DFT (LDA) predicts that Hg substituting for Al in YAlO3 in Pnma (1 in 8) has a total magnetization of the cell of 1 μ_B and a maximum spin magnetic moment on a single atom of 0.198 μ_B.

DFT (LDA) predicts that a neutral Cl vacancy (3-fold site) in NaAgCl6 in P-1 (32-atom cell) has a total magnetization of the cell of 1 μ_B and a maximum spin magnetic moment on a single atom of 0.292 μ_B.